First-principles data

Q: What does r2SCAN with HSE06 band edges give for a-SiO$_{2}$ with a MgTa overlayer (remark: a learned potential made the glass; doubtful)?
A: The hole barrier is 5.88 eV.

Q: What does r2SCAN with HSE06 band edges give for a-ZrO$_{2}$ with an Os overlayer (remark: a learned potential made the glass; doubtful)?
A: The hole barrier is 3.45 eV.

Task: estimate the r2SCAN with HSE06 band edges result for a-SiO$_{2}$ with a Ca$_{3}$Pt overlayer (remark: a learned potential made the glass; doubtful).
Answer: hole barrier 6.33 eV

Q: What does r2SCAN with HSE06 band edges give for a-Al$_{2}$O$_{3}$ with a Sb$_{3}$Ta overlayer (remark: a learned potential made the glass; doubtful)?
A: The hole barrier is 3.65 eV.